First-principles data

ordered Mg0.75Cd0.25Se in P-43m; DD-RSH-CAM; computed largest energy gap near the Fermi level 3.681 eV; computed energy of the lowest unoccupied state relative to the highest occupied state 3.681 eV
CdI2-type NiO2, As_O, site fraction 1/18; LDA; computed largest energy gap near the Fermi level 0.302 eV; computed energy of the lowest unoccupied state relative to the highest occupied state 0.000 eV
Ga3NP2 in R3; HSE; computed largest energy gap near the Fermi level 0.351 eV; computed energy of the lowest unoccupied state relative to the highest occupied state 0.351 eV
Sn2HfGeO8 in Immm; SCAN; computed largest energy gap near the Fermi level 2.072 eV; computed energy of the lowest unoccupied state relative to the highest occupied state 2.072 eV
MgMnC2O6 in R-3, Cu substituting for Mn, 1 in 4; DSH (remark: doubtful); computed largest energy gap near the Fermi level 7.793 eV; computed energy of the lowest unoccupied state relative to the highest occupied state 7.793 eV; total magnetization of the cell 14 μ_B; maximum local spin moment 4.694 μ_B
ordered Ga0.625Al0.375P0.75As0.25 in Cm; HSE; computed largest energy gap near the Fermi level 2.203 eV; computed energy of the lowest unoccupied state relative to the highest occupied state 2.203 eV
AlAcS3 in C2/m, As_S (next to 2 Al), site fraction 1/18; HISS (remark: doubtful); computed largest energy gap near the Fermi level 1.647 eV
WMnBa2O6 in I4/mmm, S_O, site fraction 1/18; PBE0 (remark: not the ground state); computed largest energy gap near the Fermi level 2.579 eV; computed energy of the lowest unoccupied state relative to the highest occupied state 2.579 eV; total magnetization of the cell 15 μ_B; maximum local spin moment 4.302 μ_B
Sc3AlN4 in Pmmn; HSE; computed largest energy gap near the Fermi level 1.353 eV; computed energy of the lowest unoccupied state relative to the highest occupied state 1.353 eV
Ga5Al2As2Sb5 in P1, neutral As-on-Sb antisite (site 2 of 5), 28-atom cell; HSE12; computed largest energy gap near the Fermi level 1.031 eV; computed energy of the lowest unoccupied state relative to the highest occupied state 1.031 eV
Li2KAs in Pmmn; HSE; computed largest energy gap near the Fermi level 1.419 eV; computed energy of the lowest unoccupied state relative to the highest occupied state 1.419 eV
CuScSe2 in P2/m; r2SCANh+SOC; computed largest energy gap near the Fermi level 0.941 eV; computed energy of the lowest unoccupied state relative to the highest occupied state 0.941 eV